First-principles data

According to GGA-PBEsol, ordered Al0.5In0.5GaO3 (space group #8) has an avg. distance from In to its 4 NNs of 2.006 Å and an avg. distance from Al to its 4 NNs of 1.906 Å.